r2SCAN+D3(BJ)-ATM predicts that tetragonal TiSiSb (100) (space group P4/nmm, #129) (5.4 Å thick layer) has a density of states within about 0.2 eV of the Fermi level of 0.708 states/eV per atom.

vdW-DF2 predicts that a two-dimensional crystal of rhombohedral niobium(IV) sulfide (NbS<sub>2</sub>) (space group R3m, #160) (4L) has a density of states within about 0.2 eV of the Fermi level of 0.840 states/eV per atom.

HISS gives hexagonal Hf<sub>6</sub>PtSe<sub>2</sub> (10-10) (space group P-62m, #189) (19.2 Å thick layer) a density of states within about 0.2 eV of the Fermi level of 0.454 states/eV per atom.

LDA gives tetragonal Ru<sub>2</sub>ZnAl<sub>3</sub> (space group P4/mmm, #123) a density of states within about 0.2 eV of the Fermi level of 0.282 states/eV per atom.

HSE12s gives orthorhombic TiCoAl (space group Cmcm, #63) a density of states within about 0.2 eV of the Fermi level of 0.318 states/eV per atom.

MS-PBEl predicts that rhombohedral Nb<sub>2</sub>CSb (space group R-3m, #166) has a density of states within about 0.2 eV of the Fermi level of 0.676 states/eV per atom and a mean Fermi velocity of 4.278 10⁵ m/s.

PBEsol gives orthorhombic TaNi<sub>5</sub> (100) (space group Cmmm, #65) (9.0 Å thick layer) a density of states within about 0.2 eV of the Fermi level of 0.896 states/eV per atom.

r2SCAN+SOC gives rhombohedral Ta<sub>2</sub>VC<sub>2</sub> (space group R-3m, #166) a density of states within about 0.2 eV of the Fermi level of 0.369 states/eV per atom.

HISS gives the (10-10) surface of La2Cu3Ga6 (space group P-62m) (6.6 Å film) a density of states within about 0.2 eV of the Fermi level of 0.589 states/eV per atom.

LDA gives a (110)-cut slab of SrSc<sub>4</sub>Zn<sub>5</sub> (thickness ≈ 7 Å, indices referred to the ordered cell) a density of states within about 0.2 eV of the Fermi level of 0.960 states/eV per atom.

r²SCAN predicts that a (110)-cut slab of MnNi<sub>2</sub>Al<sub>3</sub> (thickness of about 8 Å, with substitution of the outermost Al by In) has a density of states within about 0.2 eV of the Fermi level of 0.441 states/eV per atom, a spin polarisation near the Fermi level of -8.82 % and a largest spin moment on one atom of 3.454 μB.

r²SCAN gives Ca2GeRhSn(0 1 0) surface (space group C2/m) (6.6 Å slab) a density of states within about 0.2 eV of the Fermi level of 0.580 states/eV per atom.

r²SCAN gives the (001) surface of Mg8Bi (space group I4/mmm) (8.9 Å film) (remark: doubtful) a density of states within about 0.2 eV of the Fermi level of 0.505 states/eV per atom.

r2SCAN+rVV10 predicts that the (100) surface of MgZrSn (space group P4/nmm) (10.2 Å film) has a density of states within about 0.2 eV of the Fermi level of 0.624 states/eV per atom.

LDA gives hexagonal Sc<sub>4</sub>InC<sub>2</sub>S (11-20) (space group P-6m2, #187) (8.4 Å thick layer) (remark: doubtful) a density of states within about 0.2 eV of the Fermi level of 0.417 states/eV per atom.

vdW-DF gives a (001)-cut slab of MoNiB<sub>2</sub> (thickness ≈ 13 Å, indices referred to the ordered cell) a density of states within about 0.2 eV of the Fermi level of 0.324 states/eV per atom.